Within DFT-HSE06, a neutral C vacancy in Ti8AlC4 (I4/m) (26-atom cell) is found to have a density of states within about 0.4 eV of the Fermi level of 0.461 states/eV per atom.